Calculated properties

compound & space group & case & theory & remark & result \\
\hline
SrPtZn & Pnma & (101) surface, ending in Sr over SrPt & r2SCAN & - & out-of-plane displacement of outer strontium atoms (positive away from the slab centre) 0.09 Å \\
wolframite-type InVO4 & P2/c & (11-1) surface, ending in 2 O over O, from the bulk band edges & r2SCAN & - & electron affinity χ 5.54 eV \\
La$_2$PtAl$_6$Si$_4$ & R-3m, No. 166 & (0001) surface plane, Al-terminated, with Si beneath & r2SCAN & - & surface energy γ 0.96 J m-2 \\
EuBi2O4Br & P4/mmm & (102) surface, ending in O over O and Bi & r2SCAN & - & surface energy γ 0.57 J m-2 \\
BiIrS & P2$_1$3, No. 198 & self-trapped hole (STH) & r2SCAN & no self-trapped carrier was found & polaron binding energy 0.00 eV \\
Sr$_3$GeO & Pnma, No. 62 & H interstitial & r²SCAN+rVV10 with HSE06 band edges & - & no-phonon line energy for electron trapping by the defect in charge state 0 0.45 eV; structural relaxation energy after a defect of charge 0 captures an electron 0.45 eV; mean phonon energy ħω for electron capture at q = 0 54 meV; classical energy barrier to non-radiative electron capture by the defect in charge state 0 0.00 eV \\
zinc-blende CdTe & - & P hopping between interstitial positions, q=+1 & RPA+ on r²SCAN's orbitals & At the highest saddle the closed shell isn't the lowest electronic state; r2SCAN's gap at that k-point is only 0.16 eV in one structure, and the RPA is unsure at small gaps; this method missed its lab check & migration barrier in all three dimensions 0.67 eV \\
LiVI$_4$ & P-1, No. 2 & - & HSE06 & - & theoretical monolayer bandgap E$_g$ 1.46 eV \\